Crystal; Symmetry; Method; Result
Nb3VRu; C2/m; r²SCAN; "unscreened plasma energy of free electrons 5.12 eV; least unscreened plasma energy over polarisations 4.34 eV; lowest plasmon 10.93 eV; plasmonic quality −ε1/ε2 at 633 nm 0.20; sunlight absorbed by an opaque piece 33 %; daylight through a 10 nm film 14 %"
BaSr2Sb2; P-3m1; r2SCAN+rVV10; mean electron mass 0.67 electron masses